formula & symmetry & system & functional & remark & result \\
\hline
Hf3Zn2 & P4/mmm & - & PBEsol & - & density of states within about 0.2 eV of the Fermi level 0.592 states/eV per atom \\
Nb7Mn6 & R-3m & (10-11) surface, 4.2 Å film & PBEsol & - & density of states within about 0.2 eV of the Fermi level 1.519 states/eV per atom; spin polarisation near the Fermi level -14.37 %; largest spin moment on one atom 3.160 μB \\
Ti4InGeC2 & P-6m2 & (11-20) surface, 7.7 Å film & N12 & - & density of states within about 0.2 eV of the Fermi level 0.628 states/eV per atom \\
MnCo4Al5 & P4/mmm & - & r2SCAN & doubtful & density of states within about 0.2 eV of the Fermi level 0.337 states/eV per atom; spin polarisation near the Fermi level 5.88 %; shear modulus (Hill average) 105.7 GPa; Young's modulus (Hill average) 257.4 GPa; elastic constant C11 230.0 GPa; elastic constant C12 111.7 GPa \\
CuIn & No. 87 & - & r2SCAN+SOC & - & density of states within about 0.2 eV of the Fermi level 0.334 states/eV per atom \\
(311) Mn$_{3}$Pt surface & No. 221 & film 4.3 angstroms in thickness & PBEsol & doubtful & density of states within about 0.2 eV of the Fermi level 0.934 states/eV per atom; spin polarisation near the Fermi level -9.52 %; largest spin moment on one atom 3.416 μB \\
RhInBi & F-43m & (110) surface, 16.0 Å film & LDA & - & density of states within about 0.2 eV of the Fermi level 0.500 states/eV per atom \\
LaY$_{3}$Ag$_{2}$ & No. 123 & - & PBEsol & - & density of states within about 0.2 eV of the Fermi level 1.141 states/eV per atom \\
(110) PtGaAl$_{4}$ surface & No. 141 & film 8.4 angstroms in thickness & r2SCAN & doubtful & density of states within about 0.2 eV of the Fermi level 0.364 states/eV per atom \\
Ni$_{3}$AuZn$_{2}$ & No. 123 & - & PBEsol & - & density of states within about 0.2 eV of the Fermi level 0.427 states/eV per atom \\
BaPtAuBi$_{2}$ & - & (100)-cut slab, around 10 Å in thickness, indices relative to the ordered structure's axes, outermost Bi exchanged for Sb & PBEsol & - & density of states within about 0.2 eV of the Fermi level 0.412 states/eV per atom \\
(001) ZrTaW$_{2}$C$_{4}$ surface & No. 11 & film 9.0 angstroms in thickness & HSE06 & - & density of states within about 0.2 eV of the Fermi level 0.321 states/eV per atom \\
Hf$_{4}$ZnAlN$_{2}$ & No. 187 & - & AM05 & - & density of states within about 0.2 eV of the Fermi level 0.300 states/eV per atom \\
(100) CaIrPtSi$_{2}$ surface & No. 129 & film 4.1 angstroms in thickness & optB86b-vdW & - & density of states within about 0.2 eV of the Fermi level 0.323 states/eV per atom \\
(001) Au$_{12}$Ge surface & No. 204 & film 7.7 angstroms in thickness & r2SCAN & - & density of states within about 0.2 eV of the Fermi level 0.374 states/eV per atom \\
Sc$_{3}$PdGa$_{2}$ & No. 123 & - & HISS & - & density of states within about 0.2 eV of the Fermi level 0.300 states/eV per atom \\